Computed values

r2SCAN+rVV10 predicts that copper fluoride (Cu2F5) (space group C2/c, no. 15) has a calculated band gap of 0.35 eV.
r2SCAN+rVV10 gives monoclinic NbTe2 (space group C2/m, no. 12) a density of 7.23 g cm⁻³, an energy above the convex hull of competing phases of -52 meV per atom, an atomisation energy per atom of 4.47 eV per atom and a D(E_F) of 0.36 per eV per atom. In experiments on NbTe2 (C2/m), the density is 7.6 g/cm³.